First-principles data

Formula; Space group; Case; Method; Result
HfWTi2O8; Cm; ε = +4.5% along [010], all other strain components zero; r2SCAN meta-GGA; "mean NN distance 1.920 Å; shortest O–X distance (X in the first shell) 1.763 Å; maximum distance from O to its first-shell neighbors 2.286 Å"
CoAu2Cu; C2/m; +4.5% shear strain between [100] and [010]; DFT (PBEsol); "mean NN distance 2.633 Å; shortest Cu–X distance (X in the first shell) 2.648 Å; maximum distance from Cu to its first-shell neighbors 2.833 Å"
BiSb3S6; -; 2D sheet; DFT (PBE); "mean NN distance 2.515 Å; thickness between the outermost atoms 6.074 Å; unit-cell edge length a 3.864 Å; lattice constant b 20.44 Å; avg. 1NN shell distance (S site) 2.583 Å"
VIrSi2; Pmc21; on the lattice of TiIrSi2; DFT (PBEsol); "mean NN distance 2.383 Å; mean V-site bond distance (CN = 7) 2.564 Å"
tolbachite (CuCl2); C2/m; +4.5% shear strain between [100] and [010]; rev-vdW-DF2; "mean NN distance 2.283 Å; shortest Cu–X distance (X in the first shell) 2.283 Å; maximum distance from Cu to its first-shell neighbors 2.292 Å"
Sn3PbO4; -; sheet, -0.8% uniaxial strain in its plane, at right angles to a shortest lattice vector; DFT (PBEsol); "mean NN distance 2.217 Å; thickness between the outermost atoms 2.453 Å; shortest Pb–X distance (X in the first shell) 2.324 Å; maximum distance from Pb to its first-shell neighbors 2.324 Å; lateral strain ε_lat (in-plane) 0.003 %"
hafnium(III) nitride (HfN); Fm-3m; at the lattice parameters of NbN; DFT (PBEsol); "mean NN distance 2.186 Å; mean Hf-site bond distance (CN = 6) 2.186 Å"
SnSi3; P-4m2; [100], [001] shear strain component = +1.8%; DFT (PBEsol); "mean NN distance 2.427 Å; shortest Si–X distance (X in the first shell) 2.383 Å; maximum distance from Si to its first-shell neighbors 2.566 Å"
Tl3Br2I; P-6m2; ε = +1% along [0001], all other strain components zero; DFT (PBEsol); "mean NN distance 3.316 Å; shortest Tl–X distance (X in the first shell) 3.287 Å; maximum distance from Tl to its first-shell neighbors 3.437 Å"
Cd3HgS3Se; P3m1; [1-100], [11-20] shear strain component = +3.6%; DFT (PBE); "mean NN distance 2.591 Å; shortest Se–X distance (X in the first shell) 2.667 Å; maximum distance from Se to its first-shell neighbors 2.695 Å"
O3-lithium cobalt dioxide; -; (11-20)-plane biaxial strain: -1.5%, cell clamped out of plane; DFT (PBEsol); "mean NN distance 1.928 Å; shortest Co–X distance (X in the first shell) 1.892 Å; maximum distance from Co to its first-shell neighbors 1.901 Å"
Zr5Si3; P6_3/mcm; at the lattice parameters of Ta5Si3; DFT (PBE); "mean NN distance 2.606 Å; avg. 1NN shell distance (Zr site) 2.942 Å"